According to PBEsol, a film with its surfaces parallel to the (101) planes of Pt₄Au (about 10 Å thick ({531} on the underlying cubic axes), with Pd for the outermost Pt) has a work function Φ of 5.0 eV. At the vdW-DF-cx level, WNi₃Zn₂(110) surface (P4/mmm) (7.5 Å film) shows a work function Φ of 4.8 eV. According to HSE06, Co₃B(100) surface (Pnma) (12.7 Å film) (remark: doubtful: the cells may be in different spin or electronic states, so their differences needn't come from the stated change) has a work function Φ of 4.4 eV. According to HSE06, the (110) surface of YAg2In (Fm-3m) (7.3 Å film) has a work function Φ of 3.8 eV. At the HSE06 level, MgPtCuIn(110) surface (F4̄3m) (11.2 Å film) shows a work function Φ of 4.2 eV. According to r2SCAN+rVV10, HfTiCu(110) surface (P4/nmm) (6.5 Å film) has a work function Φ of 4.1 eV. At the HSE06 level, Ru(101̄1) surface (8.2 Å film) shows a work function Φ of 4.9 eV. Measurements on Ru (hexagonal close packed, P63/mmc) find a work function of 4.71 eV. According to r2SCAN+rVV10, the (100) surface of BaPdAlSi2 (I-4m2) (4.3 Å film) has a work function Φ of 3.3 eV.